Formula	Case	Functional	Remark	Result
substrate-free Hf0.5Zr0.5O2 film 6 cation layers thick, cut parallel to the (100) plane of the non-polar Pbcn crystal	clean film at a biaxial strain of +3%, Hf planes alternating with Zr planes, indexed to a 4.9 × 5.7 × 5.2 Å bulk cell	HSE06 on r²SCAN+rVV10 geometries	not checked against measurements; the k-mesh can miss a band edge	mean IE of the two faces 8.52 eV; electron affinity averaged over both surfaces 2.83 eV; calculated E_gap (counting any surface states) 5.69 eV
vacuum-separated ZrO2 (111) slab containing 5 cation layers and constructed from the monoclinic structure (space group P21/c)	surface substitution 3 O → 2 N, coverage 1 per 49 Å² on each side	r²SCAN+rVV10	the same calculation in HSE06 missed its lab check; the k-mesh can miss a band edge	depth of the bulk valence band maximum below the average of the two surface vacuum levels 6.59 eV
free-standing (001) slab of polar orthorhombic (Pca21) HfO2 with 6 cation layers	polar axis c, 1×2 cell, with 2 × (OH⁻ added on the positive face and H⁺ added on the negative face), doped with 1 N for O and 1 F for O per 52 Å² cell, dopants in the outermost cation layer at the polarization's positive face	r²SCAN+rVV10	not checked against measurements; includes a lasting rearrangement of the host; sensitive to the arrangement of H; the k-mesh can miss a band edge	ionization energy at the positive polar face 6.66 eV; E_vac − E_VBM at the negative polar surface 5.83 eV; depth of the conduction band minimum below the vacuum level of the positive polar face 2.68 eV; E_vac − E_CBM at the negative polar face 1.85 eV; calculated E_gap (counting any surface states) 3.98 eV
a free-standing (100) film of 7 cation layers cut from anatase (I41/amd) TiO2	bare	one-shot HSE06 on r²SCAN+rVV10 orbitals and geometries	not checked against measurements; the k-mesh can miss a band edge	mean IE of the two faces 8.04 eV
a free-standing (10-10) film of 6 cation layers cut from wurtzite (P63mc) GaN	in-plane lattice relaxed, with areas as cut, bare	r²SCAN+rVV10	not checked against measurements; the k-mesh can miss a band edge	mean IE of the two faces 5.94 eV; electron affinity averaged over both surfaces 3.96 eV; calculated E_gap (counting any surface states) 1.98 eV
freestanding SnO2 thin film with (100) surfaces and 4 cation layers derived from the orthorhombic α-PbO2-type structure (Pbcn)	indices defined for lattice constants 4.7, 5.7, 5.2 Å, nothing adsorbed	r²SCAN+rVV10	not checked against measurements; the k-mesh can miss a band edge	mean IE of the two faces 8.29 eV; electron affinity averaged over both surfaces 6.54 eV; calculated E_gap (counting any surface states) 1.75 eV
unsupported (100) nanosheet of 6 cation layers taken from the θ polymorph of Al2O3 (C2/m)	hkl for a 11.8 × 2.9 × 5.6 Å cell, 2×1 in-plane cell, +2 HCl per face per 33 Å²	one-shot HSE06 on r²SCAN+rVV10 orbitals and geometries	not checked against measurements; some molecules are loosely bound and turn easily; sensitive to the arrangement of H; the k-mesh can miss a band edge	mean IE of the two faces 9.01 eV; electron affinity averaged over both surfaces 3.38 eV; calculated E_gap (counting any surface states) 5.62 eV
unsupported MgO(110) film (NaCl structure, Fm-3m, 10 cation layers)	clean surface	one-shot HSE06 on r²SCAN+rVV10 orbitals and geometries	not checked against measurements; the k-mesh can miss a band edge	mean IE of the two faces 5.70 eV; electron affinity averaged over both surfaces 2.11 eV; calculated E_gap (counting any surface states) 3.59 eV
freestanding 6-cation-layer (001) slab cleaved from bulk C2/m β-Ga2O3	indexed on a 12.2 × 3.0 × 5.8 Å cell, 2×1 cell, with 1 × (3 O replaced by 2 N) on each face per 37 Å² cell	r²SCAN+rVV10	the same calculation in HSE06 missed its lab check; the k-mesh can miss a band edge	depth of the bulk valence band maximum below the average of the two surface vacuum levels 8.32 eV